crystal, space group, case, functional, remark, result
Ti2Sn3S6Se4, P-1, "Cl substituting for S (next to 1 Ti), 1 in 12", BEEF-vdW, -, average DOS within approximately ±0.4 eV of the Fermi level 0.168 states/eV per atom
ordered SnS0.5Se1.5, "R-3m, No. 166", -, MS-B86bl, doubtful: it includes the strain energy of another functional's geometry, formation energy from the elements -0.30 eV/atom
Ti-Pd-In compound Ti2PdIn, "P4/mmm, No. 123", "Co(Pd), 1/8 substitution", GGA-PBEsol, -, average DOS within approximately ±0.4 eV of the Fermi level 1.160 states/eV per atom; total magnetic moment per cell 0.082 Bohr magnetons; largest atomic spin magnetic moment 0.223 Bohr magnetons
TaMo3C2N2, P-6m2, "(11-20) surface, 5.8 Å film", GGA-PBEsol, -, surface energy γ 3.16 J/m2
magnesium yttrium carbide MgY3C, "Pm-3m, No. 221", "V(C)×, 40-atom simulation cell", OFR2, -, average DOS within approximately ±0.4 eV of the Fermi level 1.011 states/eV per atom
Sc-Zr-Al compound Sc2ZrAl5, "I4/mmm, No. 139", "(100) surface plane, 6.1-Å-thick slab", mBEEF, doubtful: it includes the strain energy of another functional's geometry, surface energy γ 1.39 J/m2
copper germanium telluride, -, "(010)-oriented slab, ~13 Å thick, outermost Te replaced by Se", GGA-PBEsol, -, mean distance to the closest neighbouring atom 2.438 Å; out-of-plane distance between the outermost atoms 10.09 Å; distance from a substituted site to the nearest host atom in the film 2.337 Å
PtNiCu6, C2/m, "neutral Pt-on-Cu antisite (next to 8 Cu, 3 Ni and 1 Pt), 32-atom cell", GGA-PBEsol, -, average DOS within approximately ±0.4 eV of the Fermi level 0.571 states/eV per atom
ZrVS4, Pc, -, GGA-PBEsol, -, lattice parameter a 5.933 Å; unit-cell edge length b 6.019 Å; lattice constant c 6.210 Å
Er-Pt compound ErPt, "Pnma, No. 62", -, HSE, -, magnetic moment 1.55 Bohr magnetons per atom
hafnium titanium platinum selenide HfTiPt2Se8, "P2/m, No. 10", "V(Pt)× (site 1 of 2), 24-atom simulation cell", MS-B86bl, -, average DOS within approximately ±0.4 eV of the Fermi level 0.310 states/eV per atom
CdHg5STe5, Cm, "neutral Cd interstitial, 36-atom cell, from the pure elements", r²SCAN, doubtful: a label or description may not fit the structure that was computed, E_form 0.71 eV